Formula & Case & Method & Remark & Transition level (+/-) above E_v [eV] \\
\hline
N_O in low-density a-InGaZnO4 (5.24 g/cm³) & at an O site originally bonded to Ga at 1.83 Å, Zn at 1.98 Å, In at 2.05 Å & r2SCAN meta-GGA & a learned potential made the glass; not checked against measurements, and a related check on crystals missed; one site in one model & 0.21 \\